## CCo2SW2 [Pmn21]
GGA-PBE results
volume: 12 Å³ per atom